Simulation summary

r2SCAN predicts that Y$_{2}$Pd$_{3}$AgSi$_{4}$ (P$\bar{4}$m2, no. 115) has a V$_{zz}$ at the Y nucleus of 2.83 ×10²¹ V/m², an asymmetry parameter of the electric field gradient at Y of 0.23, a V$_{zz}$ at the Ag nucleus of -1.38 ×10²¹ V/m² and an asymmetry parameter of the electric field gradient at Ag of 0.00.